Computed values

crystal	theory	remark	migration barrier of the Mo_Ir–V_Ir complex in the [1-10] direction [eV]	migration barrier of the Mo_Ir–V_Ir complex in the [33-2] direction [eV]
Mo transport along the Σ11 (113)/[1-10] symmetric tilt grain boundary in face-centred cubic Ir	DFT-PBEsol	the same calculation in r2SCAN missed its lab check	1.37	2.78